DFT results

| Compound | System | Method | Result |
|---|---|---|---|
| the first transition state in the aqueous cleavage of the Si-O bond of Si(CH3)2(OH)-OSi(OH)3 (a cluster model of a low-k organosilicate) by water | 3 further explicit waters, in pure water, associative path; at this point: Si-O forms and 2 H transfers | B3LYP-D4/C-PCM | Si-O bond distance (bond to the leaving group) 1.842 Å; imaginary frequency magnitude 769 cm-1; length of the partially formed Si-O bond 1.889 Å; entering group–reaction centre–leaving group angle 172 ° |
| third transition state in the aqueous cleavage of the Si-O bond of SiF3-OSi(OH)3 (a cluster model of SiO2) by water (helped by ethylenediamine) | 3 further explicit waters, etchant at 1 mol/L, associative path; at this point: Si-O forms and H transfer | B3LYP-D4/C-PCM | Si-O bond distance (bond to the leaving group) 1.705 Å; imaginary frequency magnitude 71 cm-1; length of the partially formed Si-O bond 2.893 Å; entering group–reaction centre–leaving group angle 73 ° |
| first transition state for cleavage of the Si–O bond in the SiO2 cluster model Si(OSiH3)F2-OSiH3 by NH2O⁻ in aqueous solution | 3 further explicit waters, etchant at 1 mol/L, associative path; at this point: Si-O forms and H transfer | B3LYP-D4/C-PCM | Si-O bond distance (bond to the leaving group) 1.612 Å; imaginary frequency magnitude 184 cm-1; length of the partially formed Si-O bond 2.349 Å; entering group–reaction centre–leaving group angle 83 ° |
| transition state for CH3CH2OH + Si(NH2)(OSiH3)3 → NH3 + Si(OSiH3)3(OCH2CH3) in the gas phase | singlet path; second reactant: a molecular model of an amino group on oxide; surface modeled: silicon oxynitride | ωB97X-D3(BJ) | r_Si–O (forming bond) 1.98 Å; Mayer bond order between the bond-forming Si and O atoms 0.63 |